Compound, Symmetry, Case, Method, Remark, Result
surface reaction cyclo[BBB](ads) → BBB(ads) on Rh(211), -, -, rev-vdW-DF2, not checked against measurements; the surface itself rearranges, reaction energy (each species adsorbed separately) -0.82 eV
F/Al(110) with 8.9 F atoms nm⁻² adsorbed on the originally clean surface, -, "reaction F(g) → F(surface), cell area 0.90 nm²", rev-vdW-DF2//r²SCAN+rVV10, "r2SCAN+rVV10 missed its lab check; a rebuilt layer, which a real surface needn't reach", mean reaction energy (from zero up to this coverage) -5.73 eV
AlN (amorphous), -, "one H2 molecule, site of lowest insertion energy in one supercell, nearest atom of the unperturbed glass 2.37 Å from its center, tightest contact H–N 2.21 Å, thermal motion neglected", r²SCAN+rVV10, "a learned potential made the glass; for the intact gas, which may also react with the glass", Bader charge of the molecule -0.07 e; bond length in the molecule 0.759 Å; largest displacement of an atom of the glass 0.05 Å; strain energy of the glass 0.02 eV
3C-silicon carbide, "F-43m, cubic", "Sb_C, charge state +1", PBEsol (partly with r²SCAN force constants) + T-matrix, not checked against measurements; the defect's scattering is probably a little low; a weak resonance can come from the cell's size, resonant phonon-scattering frequency 3.8 THz
the aqueous oxidation of the Ge-Ge bond of Ge(GeH3)(SiH3)(OH)-GeH3 (a cluster model of SiGe) by H2O2, -, "3 further explicit waters, etchant at 1 mol/L, an alternative to the lowest path found, one-step oxidation", ωB97M-V/C-PCM//B3LYP-D4, "this method missed its lab check; probably too high, as this functional overestimates saddles with a long O-O bond; ωB97M-V's barriers for Ge and SiGe are far above those from measured etch rates", Gibbs energy barrier at 25 °C (largest rise from the reactants or any minimum reached first) 158.3 kJ/mol
gaseous WHF3, -, name: trifluorohydridotungsten, r²SCAN-D4//ωB97X-D3(BJ), not checked against measurements; a ground state's spin is unsure, adiabatic electron affinity 1.29 eV; anion vertical detachment energy 2.31 eV
gas-phase ion-pair formation e⁻ + InMeF2 → InMeF⁺ + F⁻ + e⁻, -, -, B2GP-PLYP-D3(BJ)//ωB97X-D3(BJ), not checked against measurements, thermochemical threshold energy at 0 K 8.54 eV
α-silicon nitride, "P31c, trigonal", "Rh_Si, 6c Wyckoff site, 4 N neighbors, mean distance 1.74 Å", r2SCAN meta-GGA, the spin is unsure; this charge state isn't settled, "local moment on the Rh atom (charge 0, in its PAW sphere) 0.57 μB; local moment on the Rh atom (charge -4, in its PAW sphere) 0.71 μB"
"bare NiSi (010) substrate (Pnma axes, b < a, c)", -, "surface Si atom (bonded to 4 Ni and Si, and to N of the adsorbate; level with the adsorbate-free surface's top heavy atom) beside reacted trisilylamine (split into H7NSi3 (on Ni and Si), H (on Si) and H (on Ni)), coverage 0.89 × 10¹⁴ cm⁻²", RPBE ΔSCF on r²SCAN+rVV10 geometries, "its lab check passed, but had no case like this; the thin slab distorts; the surface is metastable, as it has a lower form; other products may be lower", "core-level Si 2p3/2 binding energy (from the Fermi level, calibrated to one measured line) 99.88 eV; core-level Si 2p3/2 binding-energy shift (relative to the substrate's own line) 0.20 eV"
Si–Cl cleavage of SiCl(OH)2-Cl by F⁻ (in water), -, "extra explicit waters: 3, etchant: 1 M, mechanism: associative", r²SCAN-D4/SMD//B3LYP-D4, this method missed its lab check, "Gibbs energy barrier at 25 °C (largest rise from the reactants or any minimum reached first) 32.7 kJ/mol; log10 of the Eyring rate per bond in s⁻¹ (25 °C, 1 mol/L of etchant) 7.1"
zinc blende GaN with Sc on 45.8% of the cation sites, -, "stress-free, one quasi-random Ga26Sc22N48 cell", HSE06 on r²SCAN+rVV10 geometries, not checked against measurements, highest filled level relative to the wurtzite phase's (aligned at the anions) -0.22 eV; lowest empty level relative to the wurtzite phase's (aligned at the anions) -0.18 eV
amorphous indium-gallium oxide (3:1 In:Ga), -, "O atom (bonded to 4 In at 2.14 to 2.28 Å), melt-quench model no. 3, without defects", LAK on r²SCAN geometries, "such values missed their lab check; a learned potential made the glass; the sign means little, as η is near 1", quadrupole coupling C_Q of ¹⁷O 1.45 MHz
"bare Cu(111) vs. methylated amorphous SiO2 standing in for SiOCH, σ(Si-CH3) = 2.8 nm⁻², σ(OH) = 1.4 nm⁻²", -, "initial uptake of AlCl3 with no inhibitor, 10 Pa precursor partial pressure", transition-state theory on r²SCAN+rVV10 (no better than guessing on published processes), "this method missed its lab check on sticking probabilities; first steps on ideal surfaces, not a film's selectivity; one patch of a glass that a learned potential made; the limits are for a further step that takes 1 s or no time; the slab may have a lower form; this approach missed its lab check on selectivity; uptake on Cu(111) may be too high", lower limit of log10 of the uptake rate on Cu(111) over that on SiOCH (250 °C) -1.7; lower limit of log10 of the uptake rate on Cu(111) over that on SiOCH (350 °C) -3.8; upper limit of log10 of the uptake rate on Cu(111) over that on SiOCH (250 °C) 0.0; upper limit of log10 of the uptake rate on Cu(111) over that on SiOCH (350 °C) 0.1
diamond cubic silicon, -, "Al_Si–Co_i center, charge 0, spin 1, about C3v symmetry, nucleus: Si with 4 Si at 2.35 to 2.36 Å, 4.58 Å from the atom with the most spin, mean of 3 alike", HSE06 hybrid DFT, the isotropic part lacks core polarization, isotropic ²⁹Si hyperfine coupling a -4.21 MHz; axial ²⁹Si hyperfine coupling b (A∥ = a + 2b) -0.53 MHz
dissociation of adsorbed CH2NH2 into adsorbed CHNH2 and H on Mo(321), -, -, rev-vdW-DF2, -, C-H distance in the transition state (breaking bond) 1.48 Å; magnitude of the transition state's imaginary frequency (rigid slab) 945 cm-1; net Bader charge on the adsorbate in the transition state -0.73 e; zero-point correction to the forward barrier -0.18 eV
adsorbed Al(CH3)Cl2 on Al-terminated RuAl(100), -, -, RPBE//rev-vdW-DF2, the same calculation in rev-vdW-DF2 missed its lab check on binding energies, harmonic free energy of adsorption at 10 Pa (200 °C) 0.02 eV; harmonic free energy of adsorption at 10 Pa (300 °C) 0.30 eV; harmonic free energy of adsorption at 10 Pa (400 °C) 0.57 eV
Ta on Mo's site beside O on S's site in free-standing monolayer 2H-MoS2, -, -, r²SCAN+rVV10, not checked against measurements, binding energy (positive if they attract) (between neutral defects) 0.37 eV
SiFI* → SiI* + F* step on ruthenium/silicon-terminated CsCl-type RuSi(110), -, -, harmonic transition-state theory on r²SCAN+rVV10//rev-vdW-DF2, the same calculation in rev-vdW-DF2 missed its lab check on barriers, "log10 of the forward rate constant in s⁻¹ (200 °C) 3.8; log10 of the forward rate constant in s⁻¹ (300 °C) 5.3; log10 of the forward rate constant in s⁻¹ (400 °C) 6.4; log10 of the backward rate constant in s⁻¹ (300 °C, per site at unit coverages) 11.4"
amorphous Al2O3 with 7.2×10¹⁴ OH/cm², -, "trichloro(cyclopentadienyl)hafnium adsorbed, supercell area of 1.11 nm²", ωB97M-V//r²SCAN+rVV10, not checked against measurements; includes a surface proton's move; one patch of a glass that a learned potential made; the slab has a lower form, molecular adsorption energy (negative if bound) -2.04 eV
CoB, Pnma, "r2SCAN structure, axes b < c < a", LAK, "it has a gap, or nearly one, in some functional, so may be no metal", ballistic conductance per area (across the (111) plane) 0.0566 ×10¹⁵ S/m²
AlH2* on W(110), -, -, optB88-vdW//rev-vdW-DF2, "the same calculation in rev-vdW-DF2 missed its lab check; some starts fell apart, so it may be short-lived", formation energy (against Al(s) and H2(g)) -1.60 eV
bixbyite indium oxide, "Ia-3, cubic", "N_O–Si_In center, charge 0, C1 symmetry, local vibrational mode: the 2nd highest of 7 found about its light atoms, mainly a stretch of O-Si", PBEsol at r²SCAN's lattice, "its lab check passed, but had no case like this; the structure may be metastable in r2SCAN", harmonic wavenumber 700 cm-1
gas-phase dissociative ionization e⁻ + BMe(NMe2) → BMe⁺ + NMe2 + 2 e⁻, -, -, ωB97M-V//ωB97X-D3(BJ), not checked against measurements, thermochemical threshold energy at 0 K 12.81 eV
the gas-phase ion-pair formation e⁻ + NsBu2 → CH3CH2CHNCH(CH3)CH2CH3⁺ + CH3⁻ + e⁻, -, parent molecule: di-sec-butylaminyl radical, ωB97M-V//ωB97X-D3(BJ), not checked against measurements, thermochemical threshold energy at 0 K 9.12 eV